the gas-phase formation of WBrF4 and HBr from WBr2F3 and HF by protonolysis was studied in ωB97X-D3(BJ), where its length of the reacting W–Br bond in the first reactant equals 2.37 Å, its Mayer bond order of the reacting W-Br bond in the first reactant equals 1.24, its W partial charge in the first reactant (Hirshfeld scheme) equals 0.71 e, its separation between the H and F atoms of the second reactant's reacting bond equals 0.93 Å and its Mayer bond index for the H-F bond that reacts in the second reactant equals 0.97.
Within ωB97X-D3(BJ), the activated complex in the gas-phase protolytic reaction between WBr5 and CH3OH that yields W(CH3O)Br4 and HBr (along the doublet reaction coordinate) is found to have a r_W–Br (breaking bond) of 2.75 Å, a Mayer bond order of the scissile tungsten–bromine bond of 0.51, a r_H–O (breaking bond) of 1.39 Å, a Mayer bond order of the scissile hydrogen–oxygen bond of 0.23, a W···O separation in the nascent bond of 1.95 Å and a Mayer bond order of the forming W-O bond of 0.87.